According to r²SCAN+rVV10, Na3PbS in R-3m has an energy of formation of -0.8 eV/atom.